According to DFT-PBE, CoPdAs in Pnma has a cell volume per atom of 13.9 Å3/atom.

According to DFT-PBE, Se on the Cl site (Se_Cl) in orthorhombic PbClI in Pnma (1 of 8 replaced) has a calculated widest band gap in the vicinity of the Fermi level of 2.326 eV and a calculated HOMO-LUMO energy gap ΔE_HL of 0.000 eV.